DFT results

According to DFT-r2SCAN, Y4Pt3Ga (Pmm2) has a real dielectric function ε1(633 nm) of -4.0 and an imaginary part of the dielectric constant at a wavelength of 633 nm of 11. According to r2SCAN+rVV10, C7H8Br2 (P-1, no. 2) has an enthalpy of formation of -0.05 eV atom⁻¹. According to r2SCAN+rVV10, Tl2Pu2HfSe6 (C2/m, no. 12) has a Tl 6s orbital occupancy per atom of 1.9, a band center ε_6s − E_VBM of occupied Tl states of -5.00 eV, a Tl 6p orbital occupancy per atom of 0.9, a Pu 6d orbital occupancy per atom of 2.0, a Pu 5f orbital occupancy per atom of 5.3 and a band center ε_5f − E_VBM of occupied Pu states of -0.87 eV. According to DFT-r2SCAN, Na2SrF4 (I41/amd, no. 141) has an enthalpy of formation of -3.45 eV atom⁻¹. At the r2SCAN+U level, Ac4CuO7 (C2/m, no. 12) shows an electric field gradient Vzz at Cu of 5.07 ×10²¹ V/m², a ηQ(Cu) of 0.07, a magnitude of the Cu quadrupole coupling constant of 27.0 MHz and a max. NQR freq. (Cu) of 13.5 MHz. At the DFT-r2SCAN level, YAcO2S (P4mm, no. 99) shows a distance to the convex hull of 42 meV/atom, an E_coh per atom of 6.68 eV atom⁻¹, a mass density of 5.87 g/cm³ and a formation energy E_f calculated with spin–orbit coupling (SOC) of -3.420 eV atom⁻¹. According to DFT-r2SCAN, Ru2O5 (C2/m, no. 12) has a m*_DOS (electrons) of 6.7 m_e, an effective DOS Nc (T = 300 K) of 4.3e+20 per cm³, an E(next same-spin CB) − E(lowest CB) of 0.42 eV, a hole eff. mass of 1.5 m_e, an effective hole mass for density of states calculations of 3.7 m_e and a hole effective density of states (Nv) at 300 K of 1.8e+20 per cm³. At the DFT-r2SCAN level, SrMgPt2Ge2 (P-3m1) shows an energy width ΔE of the hyperbolic window of 0.82 eV and a mean ε2 over 800–2500 nm (interband only, no Drude term) of 18. According to DFT-HSE06, C4H12F6N2Si (C2/c, no. 15) has a calculated direct gap Eg^dir of 9.26 eV and a calculated band-gap energy (incl. SOC) of 9.25 eV. According to r2SCAN+U, BaCaVF6 (P-31c) has a magnetization M of 0.33 Bohr magnetons per atom. At the r2SCAN+rVV10 level, CuTa2Se5 (Cmcm, no. 63) shows a magnitude of the Ta quadrupole coupling constant of 1361 MHz and a max. NQR freq. (Ta) of 277 MHz. According to DFT-r2SCAN, Hf2Pt9In (P4/mmm, no. 123) has a bulk elastic modulus of 236 GPa.